CH₂NH₂ adsorbed on the Ru(101̄1) surface by optB88-vdW//rev-vdW-DF2 (remark: the same calculation in rev-vdW-DF2 missed its lab check) -> energy of formation from CH₄(g), NH₃(g) and H₂(g) -0.03 eV
BBr adsorbed on the Mo(110) surface by r2SCAN+rVV10//rev-vdW-DF2 (remark: the same calculation in rev-vdW-DF2 missed its lab check) -> energy of formation from BH₃(g), HBr(g) and H₂(g) -2.61 eV
self-trapped holes (a peroxide at charge +2) in amorphous InGaZnO4 of low density (5.24 g/cm³), on atoms within a few Å of an O site at the top of the valence band, originally bonded to Ga at 1.88 Å, Zn at 1.90 Å, In at 2.06 Å, Fermi level at the conduction band minimum, against the perfect film by HSE (remark: a learned potential made the glass; not checked against measurements, and a related check on crystals missed; a single hole may be bound too weakly; one site in one model) -> ΔEf (charge +1) 1.78 eV
CH3C(O)NCH adsorbed on Rh(111) by rev-vdW-DF2 (remark: this method missed its lab check; some starts fell apart, so it may be short-lived) -> formation energy relative to CH₄(g), NH₃(g), H₂O(g) and H₂(g) 3.09 eV
CH₃CH₂CH₂CH adsorbed on the W(110) surface by rev-vdW-DF2 (remark: this method missed its lab check) -> ΔE_form (ref. CH₄(g) and H₂(g)) 1.59 eV
BBB adsorbate on the silicon-terminated (112) face of tetragonal-phase MoSi₂ by r2SCAN+rVV10//rev-vdW-DF2 (remark: the same calculation in rev-vdW-DF2 missed its lab check) -> ΔE_form (ref. BH₃(g) and H₂(g)) -1.85 eV
O adatom on Ir(111) precovered with 11.6 F atoms per nm², in-plane cell area 1.03 nm² by r2SCAN+rVV10//rev-vdW-DF2 (remark: the same calculation in rev-vdW-DF2 missed its lab check on clean surfaces) -> ΔE_form (ref. H₂O(g) and H₂(g)) 0.62 eV, E_ads − E_ads(clean surface), positive if weaker 0.20 eV
CCCHCHO adsorbed on the Cu(111) surface by optB88-vdW//rev-vdW-DF2 (remark: the same calculation in rev-vdW-DF2 missed its lab check) -> energy of formation from CH₄(g), H₂O(g) and H₂(g) 6.42 eV
CH adsorbed on Mo/N-terminated β-Mo2N(001) by optB88-vdW//rev-vdW-DF2 (remark: the same calculation in rev-vdW-DF2 missed its lab check) -> ΔE_form (ref. CH₄(g) and H₂(g)) 0.38 eV
Al(C₂H₅) on Al-terminated γ-TiAl(110) by r2SCAN+rVV10//rev-vdW-DF2 (remark: the same calculation in rev-vdW-DF2 missed its lab check; the slab's lower magnetic state isn't used) -> formation energy with Al(s), CH₄(g) and H₂(g) as reference states 0.50 eV
Cp adsorbed on Si-terminated IrSi(011) (axes b < a < c) by optB88-vdW//rev-vdW-DF2 (remark: the same calculation in rev-vdW-DF2 missed its lab check) -> ΔE_form (ref. CH₄(g) and H₂(g)) 4.94 eV
oxygen interstitial defect in a-In-Zn-O, In/Zn = 1/2, at a site where it rests at charge 0 as a peroxide ion, with O bonded to Zn at 1.97 Å, In at 2.09 Å, and O bonded to Zn at 2.06 Å, Zn at 2.12 Å, Zn at 2.18 Å, Fermi level at the conduction band minimum, against ½O2 by HISS (remark: a learned potential made the glass; not checked against measurements, and a related check on crystals missed; one site in one model) -> ΔEf (charge 0) 0.59 eV, ΔEf (charge -2) -1.04 eV
CHC adsorbed at the (011) face of PtSi with Si termination (axis convention b < a < c) by r2SCAN+rVV10//rev-vdW-DF2 (remark: the same calculation in rev-vdW-DF2 missed its lab check) -> ΔE_form (ref. CH₄(g) and H₂(g)) 3.74 eV